First-principles data

With ωB97M-V/SMD//B3LYP-D4, we obtain for the aqueous oxidation of the Si-Ge bond of Si(OH)3-GeH3 (a cluster model of SiGe) by ClO⁻ (3 further explicit waters, etchant at 1 mol/L, one-step oxidation) (remark: this method missed its lab check; only the oxidant's O transfer was searched, and its Cl transfer may be much faster; ωB97M-V's barriers for Ge and SiGe are far above those from measured etch rates) a gas-phase ΔE$_{el}$ part of the activation Gibbs energy at 25 °C of -103.2 kJ mol⁻¹, a ΔΔG‡_solv (continuum model, 25 °C) of 62.6 kJ mol⁻¹, a ZPE contribution to ΔG‡ at 25 °C of 15.8 kJ mol⁻¹, a thermal correction to ΔH‡ at 25 °C (ZPE not included) of -4.4 kJ mol⁻¹ and an entropic barrier −TΔS‡ at 25 °C of 65.3 kJ mol⁻¹.
With HSE06 on r²SCAN+rVV10 geometries, we obtain for antipolar orthorhombic (Pbca) HfO$_2$ co-doped with 9.38 cat.% Al and 9.38 cat.% V (unstressed, disorder represented by a single Hf$_{26}$Al$_3$V$_3$O$_{64}$ quasirandom cell) (remark: not checked against measurements) a calculated band gap (counting any defect levels) of 3.07 eV.
With optB88-vdW//rev-vdW-DF2, we obtain for dissociation of adsorbed CH$_3$CHCH$_2$N(CH$_3$)CH$_3$ into CH$_3$CHCHN(CH$_3$)CH$_3$* and H* on Al-terminated Ni$_2$Al$_3$(10$\bar{1}$1) (remark: the same calculation in rev-vdW-DF2 missed its lab check) an E$_a$ from the adsorbed reactant of 1.36 eV.
With r²SCAN+rVV10//rev-vdW-DF2, we obtain for the reaction Ru(acac)3* + H* → Ru(acac)2* + Hacac* on Al-terminated RuAl(100) precovered with 11.2 H per nm² (1.61 nm² cell, Hacac: acetylacetone (enol), acac: acetylacetonate) (remark: the same calculation in rev-vdW-DF2 missed its lab check on clean surfaces' barriers; the barrier may be far too high, as the path may not begin at the reactant's lowest pose; a lower path, on which other bonds change too, may exist; the clean surface's value is doubtful; only an estimate, as no saddle converged; the clean surface's cell may differ in width; it binds differently on the clean surface) a change in transition-state energy from the clean surface, with both energies relative to the gas of 0.90 eV.
With DFT-HSE06, we obtain for an O vacancy near the interface in Hf$_{0.5}$Zr$_{0.5}$O$_2$/SiO$_2$/Si(001) (2.1 Å into the amorphous SiO2 from interface 2, the first interface of SiO2 with Hf0.5Zr0.5O2, at a site bonded to 2 Si) (remark: one site in one model; one charge is only metastable; includes a wider rearrangement of the stack; this method missed its lab check) an ε(+2/0) − E$_{VBM}$, Si of -0.09 eV, an E$_{CBM}$(Si) − ε(+2/0) of 1.21 eV, a Fermi level above the amorphous SiO$_2$ VBM at which charge states +2 and 0 have equal formation energy of 3.55 eV, an E$_c$ − E(+2/0), amorphous SiO$_2$ of 3.92 eV, a Fermi level above the amorphous Hf$_{0.5}$Zr$_{0.5}$O$_2$ VBM at which charge states +2 and 0 have equal formation energy of 3.02 eV and an E$_c$ − E(+2/0), amorphous Hf$_{0.5}$Zr$_{0.5}$O$_2$ of 2.29 eV.
Calculations on a CuInP$_2$S$_6$-type monolayer of CuAlP$_2$S$_6$ (in a form with the mobile ion in the middle plane, moved towards the other metal, on the polar form's lattice) with DFT-PBEsol (remark: not checked against measurements) yield an E − E$_{polar}$ of 136.73 meV per 10-atom cell.
With r²SCAN+rVV10, we obtain for initially bare rutile SnO2(110), after replacing 7.0 O per nm² by S (periodic surface cell, 1.29 nm² in area) (remark: sensitive to the slab's thickness) a modification-induced vacuum level shift, measured against the potential deep inside the slab of -0.53 eV.
Calculations on the (Sn$_{\mathrm{Hf}}$–Sc$_{\mathrm{Hf}}$) defect complex in monoclinic HfO$_2$ (charge 0, spin 1/2, about C1 symmetry, nucleus: Sc with 7 O at 2.05 to 2.34 Å, part of the defect, 2.19 Å from the atom with the most spin) with PBEsol on HSE06 geometries yield a net spin within the atom's Voronoi cell of -0.009 electrons.